r²SCAN molecular dynamics gives the recoil ejection of AlCl from the surface of Cl-modified α-Al2O3(0001) (O → 2 Cl, 2.9 nm⁻², from the bare surface) (kick along the outward normal to the group fragment of 1 Al and 1 Cl as a whole with ligands that it shared with its neighbours, which has 3 Al-O and 1 Cl-Al bonds to the surface and whose Al lies 2.31 Å below the highest atom, 1.37 nm² cell at 0 K, one trajectory after a recoil of 22.56 eV) an increase in potential energy at t = 60.58 fs of 14.19 eV, an increase in potential energy at t = 72.69 fs of 14.52 eV, an increase in potential energy at t = 85.25 fs of 14.74 eV and an increase in potential energy at t = 96.45 fs of 14.83 eV.
r²SCAN molecular dynamics predicts that one impact of a neutral 25 eV Ar atom on β-Si3N4 (0001) with surface densities of 6.0 Si–H and 6.0 NH per square nanometre (θ = 0°, impact point 0.1 Å from the uppermost Si atom, impact parameter 0.90 Å to an H at +1.0 Å and 0.10 Å to an Si at −0.1 Å relative to the top, Ts = 0 K, depth positive below the highest host atom, negative above) (remark: one trajectory, not a mean) has an increase in potential energy at t = 1.2 fs of 0.00 eV, an increase in potential energy at t = 7.1 fs of 0.16 eV, an increase in potential energy at t = 13 fs of 1.12 eV, an increase in potential energy at t = 18.9 fs of 3.56 eV, an increase in potential energy at t = 26.3 fs of 12.78 eV and an increase in potential energy at t = 28.4 fs of 14.63 eV.
r²SCAN molecular dynamics gives one impact of a neutral 25 eV Ar atom on initially bare TiN(100), after 2.8 exchanges per nm² of N for 3 Cl (incident along the normal, aimed at a point 0.1 Å from the highest Ti atom, on a line that passes 0.10 Å from Ti at the top and 0.09 Å from N 1.9 Å below the top, slab at 0 K, depths below the host's highest atom, negative above it) (remark: one trajectory, not a mean) an increase in potential energy at t = 1.2 fs of -0.02 eV, an increase in potential energy at t = 7.1 fs of -0.05 eV, an increase in potential energy at t = 13 fs of 0.00 eV, an increase in potential energy at t = 18.9 fs of 0.83 eV, an increase in potential energy at t = 26.2 fs of 11.06 eV and an increase in potential energy at t = 28.8 fs of 16.01 eV.
r²SCAN molecular dynamics gives the recoil ejection of HfBr from the surface of (001) face of monoclinic HfO2, reconstructed while bare and then modified by replacing O with 2 Br at 0.9 per nm² (kick along the outward normal to the group HfBr as a whole with ligands that it shared with its neighbours, which has 4 Hf-O and 1 Hf-Br bonds to the surface and whose Hf lies 1.93 Å below the highest atom, 1.06 nm² cell at 0 K, one trajectory after a recoil of 22.05 eV) an increase in potential energy at t = 118.91 fs of 11.82 eV, an increase in potential energy at t = 142.34 fs of 13.75 eV, an increase in potential energy at t = 175.34 fs of 14.46 eV, an increase in potential energy at t = 211.34 fs of 14.82 eV and an increase in potential energy at t = 250.34 fs of 14.22 eV.
r²SCAN molecular dynamics predicts that the recoil ejection of Ni from the surface of bare NiSi(010), in the setting Pnma, whose b is the shortest axis (outward kick perpendicular to the surface on the Ni atom (3 Ni-Ni plus 4 Ni-Si surface bonds, 0.03 Å below the top atom), 1.13 nm² supercell at 0 K, one trajectory after 7.637 eV recoil) has an increase in potential energy at t = 10.31 fs of 0.69 eV, an increase in potential energy at t = 22.11 fs of 1.94 eV, an increase in potential energy at t = 35.45 fs of 3.00 eV, an increase in potential energy at t = 47.94 fs of 3.71 eV, an increase in potential energy at t = 65.15 fs of 4.51 eV and an increase in potential energy at t = 86.06 fs of 5.27 eV.
r²SCAN molecular dynamics gives the recoil ejection of WF from the surface of initially clean W(110) with 1.2 F atoms added per nm² (recoil of 11.43 eV along the outward normal given to the entire WF group with the ligands it shares with neighbours, 10 W–W and 1 F–W surface bonds, W 1.62 Å beneath the top atom, cell area 0.85 nm², 0 K, one trajectory) an increase in potential energy at t = 173.58 fs of 9.77 eV and an increase in potential energy at t = 229.16 fs of 9.87 eV.
r²SCAN molecular dynamics gives the recoil ejection of AlH from the surface of initially clean Al(111) with 4.8 H atoms added per nm² (1.689 eV recoil along the outward surface normal applied to AlH as a unit, 3 Al-Al and 2 Al-H surface bonds, Al 1.49 Å beneath the topmost atom, 0.83 nm² supercell, T = 0 K, single MD trajectory) an increase in potential energy at t = 16.19 fs of 0.51 eV, an increase in potential energy at t = 40.39 fs of 1.04 eV, an increase in potential energy at t = 79.67 fs of 1.23 eV and an increase in potential energy at t = 148.91 fs of 1.42 eV.
r²SCAN molecular dynamics predicts that one impact of a neutral 25 eV O atom on clean Cu(111) (incidence ⊥ surface, two top-layer Cu atoms 0.71 and 1.90 Å off the incident axis, slab T = 0 K, depth from the top host atom (+ below, − above)) (remark: the total energy wasn't well conserved; one trajectory, not a mean) has an increase in potential energy at t = 20.6 fs of 3.06 eV, an increase in potential energy at t = 26 fs of 0.25 eV, an increase in potential energy at t = 30.9 fs of -0.74 eV, an increase in potential energy at t = 36 fs of 2.42 eV, an increase in potential energy at t = 46.4 fs of 5.41 eV and an increase in potential energy at t = 51.9 fs of 7.00 eV.
r²SCAN molecular dynamics predicts that the recoil ejection of OH from the surface of rearranged form of hydroxylated hexagonal La2O3(0001), with OH (kick along the outward normal to the group OH as a whole, which has 2 O-La bonds to the surface and whose O lies 0.76 Å below the highest atom, 1.20 nm² cell at 0 K, one trajectory after a recoil of 6.239 eV) has an increase in potential energy at t = 54.62 fs of 3.96 eV and an increase in potential energy at t = 65.12 fs of 4.20 eV.
r²SCAN molecular dynamics gives one impact of a neutral 50 eV Ar atom on reconstructed F-terminated amorphous SiO2 (incident 30° off normal, on a line 1.24 Å from O 2.6 Å below the top and 1.90 Å from Si 4.0 Å below the top, slab at 0 K, depth measured down from the highest host atom, negative above it) (remark: one trajectory, not a mean; a learned potential made the glass) an increase in potential energy at t = 0.8 fs of -0.02 eV, an increase in potential energy at t = 5 fs of 0.03 eV, an increase in potential energy at t = 9.2 fs of 0.23 eV, an increase in potential energy at t = 13.4 fs of 0.60 eV, an increase in potential energy at t = 17.6 fs of 0.96 eV and an increase in potential energy at t = 21.9 fs of 1.83 eV.
r²SCAN molecular dynamics predicts that the recoil ejection of Zn(SH) from the surface of zinc-blende ZnS(110), with one H2S for each top Zn, a third of them split into SH and H (kick along the outward normal to the group Zn(SH) as a whole, which has 3 Zn-S bonds to the surface and whose Zn lies 2.71 Å below the highest atom, 1.22 nm² cell at 0 K, one trajectory after a recoil of 10.83 eV) has an increase in potential energy at t = 92.92 fs of 5.27 eV, an increase in potential energy at t = 112.72 fs of 5.88 eV, an increase in potential energy at t = 134.72 fs of 6.41 eV, an increase in potential energy at t = 161.12 fs of 6.95 eV, an increase in potential energy at t = 191.92 fs of 7.00 eV and an increase in potential energy at t = 229.32 fs of 7.32 eV.
r²SCAN molecular dynamics predicts that the recoil ejection of H from the surface of Si(111) surface with every top-layer atom capped by a single H (25° off-normal (outward) kick at a random open azimuth to the topmost H with 1 H-Si bond to the surface, 3.886 eV, one trajectory, 1.15 nm² cell, 0 K) has an increase in potential energy at t = 2.46 fs of 1.29 eV, an increase in potential energy at t = 5.24 fs of 2.58 eV, an increase in potential energy at t = 10.72 fs of 3.24 eV, an increase in potential energy at t = 18.07 fs of 3.45 eV and an increase in potential energy at t = 27.63 fs of 3.52 eV.